We ran r2SCAN on Ti in contact with BeTe(001) and found that its interface energy is 0.04 J/m².
We ran r²SCAN+rVV10 on single-layer WS2 in contact with V(110) and found that its unrelaxed work of separation is 1.898 J/m², its spacing is 2.103 Å, its work function of the contact is 4.942 eV and its change of vacuum level on adding the sheet is -0.337 eV.
We ran r²SCAN+rVV10 on Pmmn Cu3Sn(001) on I4/mcm CoSn2(110) and found that its work of separation is 2.09 J/m², its shortest distance across is 2.66 Å and its contact potential is 0.13 eV.
We ran r²SCAN+rVV10 on P63/mmc Pt2B(0001) on P-3c1 Mg4Nb2O9(0001) and found that its shortest distance across is 2.75 Å and its interface dipole is 1.82 eV.
We ran r²SCAN+rVV10 on P4/mmm TiAl(110)/F-43m ZnSe(100) and found that its shortest distance across is 2.64 Å and its interface dipole is -0.25 eV.
When Pmmm KAuO2(001)/Ia-3 Gd2O3(110) is calculated with r²SCAN+rVV10, the work of separation is 0.47 J/m², the shortest distance across is 2.36 Å and the interface dipole is -2.42 eV.
When P42/mnm CoGa3(111) on P-3m1 SrMg2As2(0001) is calculated with r²SCAN+rVV10, the shortest distance across is 2.55 Å and the interface dipole is 1.57 eV.
We ran r²SCAN+rVV10 on P-6m2 WC(10-10) on P21/c HfO2(11-1) (remark: this method failed a lab check: work of separation) and found that its work of separation is 1.25 J/m².